Simulation summary

When RbK2Zn2F7 [I4/mmm] is calculated with r2SCAN, the cv at 298 K is 0.636 kJ/(kg K).
When Er(OH)3 [P63/m] is calculated with r2SCAN, the cv at 298 K is 0.494 kJ/(kg K).
When Ca2ZrSi4O12 [P21/m] is calculated with r2SCAN, the cv at 298 K is 0.667 kJ/(kg K).
We ran r2SCAN on ScF3 [P6/mmm] and found that its cv at 298 K is 0.818 kJ/(kg K).
When BaAl2O4 [Ama2] is calculated with r2SCAN, the cv at 298 K is 0.483 kJ/(kg K).
We ran r2SCAN on Ag3(SeO4)F [P-43m] and found that its cv at 298 K is 0.387 kJ/(kg K).
We ran r2SCAN+rVV10 on Ca5MgTe6 [C2/m] and found that its cv at 298 K is 0.292 kJ/(kg K).
We ran r2SCAN on β-Gd2B4O9 and found that its cv at 298 K is 0.427 kJ/(kg K).